Computed values

1. Pd: DFT (r2SCAN) elastic constant C44 73.34 GPa, Poisson's ratio (Hill average) 0.384, longitudinal speed of sound in a polycrystal 4.591 km/s, transverse speed of sound in a polycrystal 1.994 km/s, elastic Debye temperature 271.6 K; vs measured: C44 = 71.37 GPa (single crystal, 293 K, ultrasonic), Poisson's ratio = 0.39 (296 K, annealed), longitudinal speed of sound = 4.599 km/s (298 K, quasi-isotropic), transverse speed of sound = 1900 m/s, or 1.9 km/s (fcc), Debye temperature = 275 K (fcc, calorimetric, approximate)
2. FeCoNi<sub>2</sub> (No. 139): EAM (force field) elastic constant C44 112.3 GPa, Poisson's ratio (Hill average) 0.325
3. MnAuCoGe (F-43m), on the lattice of MnRhCoGe: hybrid DFT (HSE06) elastic constant C44 108.4 GPa, largest spin moment on one atom 4.107 μB, Poisson's ratio (Hill average) 0.401
4. KLaS2 (R-3m): CHGNet 0.3.0 (machine-learned potential) elastic constant C44 13.58 GPa, Poisson's ratio (Hill average) 0.337, longitudinal speed of sound in a polycrystal 3.912 km/s, transverse speed of sound in a polycrystal 1.942 km/s, elastic Debye temperature 210.1 K
5. Re<sub>2</sub>CrMn<sub>3</sub> (No. 166): PET-OMat-S (machine-learned potential) elastic constant C44 121.5 GPa, Poisson's ratio (Hill average) 0.312, longitudinal speed of sound in a polycrystal 5.811 km/s, transverse speed of sound in a polycrystal 3.035 km/s, elastic Debye temperature 440.2 K
6. TiAg<sub>3</sub> (No. 129): EAM (force field) elastic constant C44 47.27 GPa, Poisson's ratio (Hill average) 0.364, longitudinal speed of sound in a polycrystal 3.956 km/s, transverse speed of sound in a polycrystal 1.829 km/s, elastic Debye temperature 236.7 K
7. Ru<sub>4</sub>Co<sub>5</sub>Ni (No. 187): MACE-MPA-0 (machine-learned potential) elastic constant C44 95.80 GPa, Poisson's ratio (Hill average) 0.271, longitudinal speed of sound in a polycrystal 6.053 km/s, transverse speed of sound in a polycrystal 3.391 km/s, elastic Debye temperature 486.6 K
8. Y2Ru3Li (R-3m): PET-OMat-S (machine-learned potential) elastic constant C44 26.56 GPa, Poisson's ratio (Hill average) 0.408, longitudinal speed of sound in a polycrystal 4.391 km/s, transverse speed of sound in a polycrystal 1.728 km/s, elastic Debye temperature 223.1 K
9. Sc<sub>6</sub>C (No. 162): PET-OMAD-S (machine-learned potential) elastic constant C44 17.70 GPa, Poisson's ratio (Hill average) 0.277, longitudinal speed of sound in a polycrystal 5.261 km/s, transverse speed of sound in a polycrystal 2.923 km/s, elastic Debye temperature 348.7 K
10. Fe<sub>4</sub>Pd<sub>4</sub>Ni (No. 139): EAM (force field) elastic constant C44 81.69 GPa, Poisson's ratio (Hill average) 0.365, longitudinal speed of sound in a polycrystal 4.867 km/s, transverse speed of sound in a polycrystal 2.244 km/s, elastic Debye temperature 319.3 K
11. BaZrN<sub>2</sub> (No. 122): PET-MAD-S 1.6 (machine-learned potential) elastic constant C44 38.40 GPa, Poisson's ratio (Hill average) 0.363, longitudinal speed of sound in a polycrystal 4.689 km/s, transverse speed of sound in a polycrystal 2.177 km/s, elastic Debye temperature 271.9 K
12. In<sub>4</sub>Ga<sub>3</sub>N<sub>6</sub>Sb (No. 160): SevenNet-l3i5 (machine-learned potential) elastic constant C44 19.63 GPa, Poisson's ratio (Hill average) 0.365, longitudinal speed of sound in a polycrystal 4.707 km/s, transverse speed of sound in a polycrystal 2.170 km/s, elastic Debye temperature 287.4 K
13. VCu6In (P4/mmm): MACE-MPA-0 (machine-learned potential) (remark: not the ground state) elastic constant C44 72.67 GPa, Poisson's ratio (Hill average) 0.351, longitudinal speed of sound in a polycrystal 4.413 km/s, transverse speed of sound in a polycrystal 2.112 km/s, elastic Debye temperature 296.9 K
14. Ni3FePt4 (P4/mmm): PET-OMat-S (machine-learned potential) elastic constant C44 107.0 GPa, Poisson's ratio (Hill average) 0.297, longitudinal speed of sound in a polycrystal 4.332 km/s, transverse speed of sound in a polycrystal 2.327 km/s, elastic Debye temperature 325.0 K
15. Sc<sub>5</sub>Co<sub>4</sub>Pb (No. 123): DFT (r2SCAN) (remark: doubtful) elastic constant C44 35.51 GPa, Poisson's ratio (Hill average) 0.281, longitudinal speed of sound in a polycrystal 4.656 km/s, transverse speed of sound in a polycrystal 2.567 km/s, elastic Debye temperature 328.6 K
16. ordered Cd<sub>0.25</sub>Hg<sub>0.75</sub>Te (No. 160): Stillinger-Weber (force field) elastic constant C44 14.12 GPa, Poisson's ratio (Hill average) 0.335, longitudinal speed of sound in a polycrystal 2.900 km/s, transverse speed of sound in a polycrystal 1.444 km/s, elastic Debye temperature 149.3 K